{"compound": "TiTaO4", "space_group": "Pmn2_1", "system": "+2% biaxial strain in the (100) plane", "method": "PBE", "mean density of states in a window of roughly ±0.4 eV centred on EF [states/eV per atom]": 0.454, "spin polarisation of the electronic states near the Fermi level [%]": 38.18, "maximum local spin moment [μB]": 0.426, "total energy per atom referenced to zero strain [meV per atom]": 8.749, "mean in-plane stress (negative in compression) [GPa]": 6.252}
{"compound": "NbCo", "space_group": "Pm-3m", "system": "-0.5% uniaxial strain along [111]", "method": "AM05", "mean density of states in a window of roughly ±0.4 eV centred on EF [states/eV per atom]": 1.274, "maximum local spin moment [μB]": 1.012}
{"compound": "IrMnS4", "space_group": "P2_1/c", "method": "SCAN", "remark": "doubtful", "mean density of states in a window of roughly ±0.4 eV centred on EF [states/eV per atom]": 0.110}
{"compound": "Hf3Zr2Se6Te4", "space_group": "P3m1", "method": "PBE+D3(BJ)", "mean density of states in a window of roughly ±0.4 eV centred on EF [states/eV per atom]": 0.245}